Calculated properties

Task: estimate the r2SCAN with HSE06 band edges result for ruthenium substituting for tin (RuSn) in tetragonal rutile SnO₂ (remark: such peaks were too low in GaN).
Answer: luminescence band maximum for radiative capture of a hole by the defect with charge 0 1.12 eV

Q: What does DD-PBE0 on HSE06 geometries give for the vacancy–vacancy complex (VN–VSi) in sinoite (Si₂N₂O) (charge +1, spin 1, about C1 symmetry, nucleus: Si with 1 O at 1.62 Å and 3 N at 1.72 to 1.74 Å, 1.72 Å from the atom with the most spin, mean of 2 alike) (remark: the isotropic part lacks core polarization)?
A: The Fermi-contact hyperfine coupling a for silicon-29 is 16.2 MHz and the axial spin-dipolar term b of the ²⁹Si A-tensor (A∥ = a_iso + 2b) is -0.29 MHz.

Task: estimate the r2SCAN+rVV10//rev-vdW-DF2 result for the elementary step CH₃NC(CH₂)NCH₃* + * → CH₃NC(CH₂)NCH₂* + H* on Ru(101̄1) (remark: the same calculation in rev-vdW-DF2 missed its lab check).
Answer: activation energy from the adsorbed reactant 0.56 eV

Task: estimate the harmonic transition-state theory on RPBE//rev-vdW-DF2 result for decomposition of surface-bound Ir(cyclo-C(CHCH₃)CHCHCHCH)(CO)₂ to adsorbed Ir(CO)₂ and adsorbed cyclo-C(CHCH₃)CHCHCHCH on iridium (111).
Answer: log10 of the forward rate constant in s⁻¹ at 200 °C 6.1, log10 of the forward rate constant in s⁻¹ at 300 °C 7.3, log10 of the forward rate constant in s⁻¹ at 400 °C 8.2 and log10 of the reverse rate constant in s⁻¹ at 300 °C, per site at unit coverages 2.8